{"compound": "boron subarsenide", "space_group": "No. 166", "system": "(0001) surface plane, atoms: as cut", "method": "r²SCAN+rVV10", "remark": "a learned potential puts a cut that couldn't be used 0.38 J/m² lower", "ionisation energy I at the semilocal level [eV]": 6.83, "electron affinity at the semilocal level [eV]": 3.98}
{"compound": "BaIn2P2", "space_group": "No. 194", "method": "HSE", "computed band gap Eg [eV]": 0.79}
{"compound": "V6NiSi", "space_group": "No. 200", "method": "r²SCAN", "enthalpy of formation [eV per atom]": -0.31}
{"compound": "AuSi", "space_group": "No. 62", "system": "(0 1 0) surface plane", "method": "r²SCAN+rVV10", "surface energy σ [J m⁻²]": 0.87}
{"compound": "CdZr(AsO4)2", "space_group": "No. 119", "method": "r²SCAN+rVV10", "rigidity modulus [GPa]": 63, "Young modulus [GPa]": 169}
{"compound": "Hf5Hg3", "space_group": "No. 140", "system": "(1 1 1) surface plane", "method": "r²SCAN", "E_vac − EF [eV]": 4.05}
{"compound": "Mg5Nb4O15", "space_group": "No. 165", "method": "HSE", "computed smallest direct band-gap energy Eg,dir [eV]": 3.88, "computed energy gap including spin-orbit interaction [eV]": 3.81}
{"compound": "ZrNiAs", "space_group": "No. 62", "system": "(1 0 1) surface plane, spin-paired calculation", "method": "r²SCAN", "E_vac − EF [eV]": 4.30}
{"compound": "Ir3Ge7", "space_group": "No. 229", "method": "r²SCAN", "minimum anti-site pair energy [eV]": 3.03}
{"compound": "Zr3Bi2Te", "space_group": "No. 194", "method": "r²SCAN+rVV10", "total magnetic moment per atom [μ_B/atom]": 0.00}
{"compound": "PtAsBr", "space_group": "P42/mmc", "method": "r²SCAN", "volume per atom [Å3/atom]": 25.1}
{"compound": "C14 Mo2Co3Si", "system": "(0001) surface plane, slab: large", "method": "BEEF-vdW, on RPBE's structures", "NH3 adsorption energy (BEEF-vdW) [eV]": -1.12}
{"compound": "Hf8TaTe7Se32", "space_group": "No. 12", "method": "vdW-DF-cx", "computed band gap Eg [eV]": 0.00}
{"compound": "HfZr4N5", "space_group": "No. 87", "method": "the RPA on formation and cohesion (on r²SCAN's orbitals)", "RPA cohesive energy [eV per atom]": 7.23}
{"compound": "Mn2GaAl", "space_group": "No. 47", "method": "r²SCAN", "computed band gap Eg [eV]": 0.00}
{"compound": "Zr3BSe3", "space_group": "No. 11", "system": "(0 0 1) surface plane", "method": "r²SCAN", "surface energy σ [J m⁻²]": 0.27}